Calculated properties

rev-vdW-DF2 predicts that AlCpCl2 adsorbed on Al/Ir-terminated IrAl(110) (remark: this method missed its lab check) has an adsorption energy, with more negative values meaning stronger binding of -3.14 eV and a formation energy (reference phases: Al(s), CH₄(g), HCl(g), H₂(g)) of 0.52 eV.
ωB97X-D3(BJ) gives gaseous GaMePh⁻ (singlet, anion of: methyl(phenyl)gallium) a minimum center–ligand bond length r(Ga–C) of 2.087 Å, a longest Ga(center)–C(ligand) distance of 2.114 Å and a C–Ga–C angle of 97 °.
DFT-r2SCAN predicts that an O atom (bonded to 1 In, 1 Ga and 1 Zn; 3.15 Å from the defect) at interstitial H (charge -1; as a hydroxyl; nearest metals Ga at 2.4 Å, In at 2.7 Å, In at 2.8 Å, Ga at 3.1 Å and Zn at 3.4 Å) in amorphous In-Ga-Zn oxide (In:Ga:Zn = 1:3:2) (remark: such values missed their lab check; a learned potential made the glass; metals trap two of the electrons, and in HSE06 such forms are almost never as stable as charge +1) has a nuclear quadrupole coupling constant C_Q of ¹⁷O of 6.05 MHz and an electric-field-gradient (EFG) asymmetry η of 0.30.
RPBE ΔSCF on r2SCAN+rVV10 geometries predicts that a C atom (in C8H10O2Ru; bonded to 3 C and Ru; one of 2 alike) of the adsorbed product of the step Ru(dmbd)(CO)3 → Ru(dmbd)(CO)2* + CO* (dmbd = 2,3-dimethylbutadiene) on bare Al(111) (coverage 0.91 per nm²) (remark: not checked against measurements; the product may have lower forms) has a core-level C 1s binding-energy shift (relative to C bonded to 3 C and Ru in gaseous Ru(dmbd)(CO)3, after adding the adsorbate-free surface's work function) of -1.83 eV.